Simulation summary

PET-OMat-S (machine-learned potential) predicts that neutral silicon on the palladium site in NiPdSi4 (R-3m, No. 166) (24-atom supercell, referenced to the pure elements) (remark: doubtful: it relaxed to a cell whose proportions differ from the given one's by over 8%) has a defect formation energy of 1.95 eV. LDA predicts that H4CdZnO4 (P2/m) (remark: doubtful: it includes the strain energy of another functional's geometry) has a ΔEf of -1.38 eV atom⁻¹.